Au2Ti(110) slab (space group I4/mmm), terminated by Au2Ti over Au2Ti
functional: r²SCAN
work function: 4.75 eV

YScAu6 (space group Pmm2), (010) surface, ending in half a plane of Au over ScAu
functional: r²SCAN
work function: 4.54 eV

Bi2Ti(111) slab (space group Fddd), terminated by Bi over 2 Bi
functional: r²SCAN
work function: 4.26 eV

cubic LaTiO3 (space group Pm-3m), (210) surface, ending in TiO2 over LaO
functional: r²SCAN
work function: 2.23 eV

CSi7(110) slab (space group P-43m), terminated by Si3C over Si
functional: r²SCAN
work function: 4.62 eV

NTi4Zr(20-1) slab (space group C2/c), terminated by N over ZrTi4
functional: r²SCAN
work function: 4.38 eV

LuAgSn (space group P-62m), (10-10) surface, ending in Ag over Sn
functional: r²SCAN
work function: 4.32 eV

DyPPt(10-10) slab (space group P-6m2), terminated by P over Dy
functional: r²SCAN
work function: 4.96 eV

CuSi2Ti(112) slab (space group P4/nmm), terminated by Si over Ti
functional: r²SCAN
work function: 4.55 eV

Al3AuLa(001) slab (space group I4mm), terminated by a half-occupied layer of La over Al
functional: r²SCAN
work function: 2.70 eV

Ga2La3Ni4(100) slab (space group C2/m), terminated by a half-occupied layer of La over Ni
functional: r²SCAN
work function: 2.53 eV

Cr2GaN(10-11) slab (space group P6_3/mmc), terminated by Ga over Cr
functional: r²SCAN
work function: 4.35 eV

LiRuIn2 (space group Fm-3m), (100) surface, ending in 2 In over LiRu
functional: r²SCAN
work function: 3.63 eV

GaMnSn(110) slab (space group I4/mmm), terminated by a half-occupied layer of Mn over GaSn
functional: r²SCAN
work function: 3.80 eV

B2Fe5P(101) slab (space group I4/mcm), terminated by P over Fe
functional: r²SCAN
work function: 4.86 eV

CoGaHf(10-10) slab (space group P-62m), terminated by Ga over Co
functional: r²SCAN
work function: 4.64 eV

BiNNd2(110) slab (space group P4/nmm), terminated by a half-occupied layer of Nd over NdBiN
functional: r²SCAN+rVV10
work function: 2.51 eV

CaMg6Sc(10-11) slab (space group P-6m2), terminated by 2 Mg over 2 Mg and ScMg
functional: r²SCAN
work function: 3.47 eV

Al9Sr5(10-11) slab (space group R-3m), terminated by Sr over Al
functional: r²SCAN
work function: 2.89 eV

Co3Fe2Ge(0001) slab (space group P-3m1), terminated by Co over Fe
functional: r²SCAN
work function: 4.08 eV

B6Rh8Sr3(001) slab (space group Fmmm), terminated by 3 Rh over 2 B
functional: r²SCAN
work function: 4.20 eV

Sn3Sr(10-11) slab (space group R-3m), terminated by Sr over Sn
functional: r²SCAN
work function: 3.21 eV

Mn3InC (space group Pm-3m), (110) surface, ending in 2 Mn over MnInC
functional: r²SCAN
work function: 3.65 eV

N4SSr8(100) slab (space group F-43m), terminated by 2 Sr over 2 N
functional: r²SCAN+rVV10
work function: 2.57 eV